First-principles data

Task: estimate the vdW-DF2 result for HfZr$_7$Si$_8$ (Cm) (remark: doubtful: it includes the strain energy of another functional's geometry).
Answer: ΔE$_f$ -0.60 eV/atom

Task: estimate the PET-OMat-S (machine-learned potential) result for Cd$_2$LaPt (Cmcm).
Answer: ΔE$_f$ -0.69 eV/atom

Q: What does PET-OMat-S (machine-learned potential) give for VTaGe (I4/mmm)?
A: The ΔE$_f$ is -0.11 eV/atom.

Q: What does PBEsol give for LiAu$_5$ (P2/m)?
A: The ΔE$_f$ is -0.24 eV/atom.

Task: estimate the LDA result for Hf$_6$NiBi$_2$ (P-62m) (remark: doubtful: it includes the strain energy of another functional's geometry).
Answer: ΔE$_f$ -0.29 eV/atom

Task: estimate the PBEsol result for Hg$_3$AsI$_3$ (Pm).
Answer: ΔE$_f$ -0.31 eV/atom

Q: What does LDA give for Ba$_2$IrPtS$_6$ (Fm-3m) (remark: doubtful: it includes the strain energy of another functional's geometry)?
A: The ΔE$_f$ is -0.85 eV/atom.

Task: estimate the r²SCAN result for Pb$_2$SeTe (Fd-3m).
Answer: ΔE$_f$ -0.59 eV/atom

Task: estimate the TM result for C7Si (P-4m2).
Answer: ΔE$_f$ 0.28 eV/atom

Task: estimate the r²SCAN result for MgScIn6 (P4/mmm).
Answer: ΔE$_f$ -0.21 eV/atom

Task: estimate the PBEsol result for GdLu5N6 (C2/m).
Answer: ΔE$_f$ -1.89 eV/atom

Q: What does HSE06 give for Hf4Mn2Fe3Co3 (C2/m) (remark: doubtful: it includes the strain energy of another functional's geometry)?
A: The ΔE$_f$ is -0.01 eV/atom.